Computed values

CuAlCl2Br2 (space group Cm) | PBE+D3(BJ) (remark: doubtful) | directionally averaged hole effective mass (harmonic mean): 2.797 m₀
In5ScN6 (space group Cm) | PBE | directionally averaged hole effective mass (harmonic mean): 0.287 m₀
CaTi2O5 (space group Pmmn) | PBE (remark: doubtful) | directionally averaged hole effective mass (harmonic mean): 1.960 m₀
CdSn2ZnO4 (space group I4mm), on the lattice of MgSn2ZnO4 | PBE+D3 (remark: doubtful) | directionally averaged hole effective mass (harmonic mean): 1.140 m₀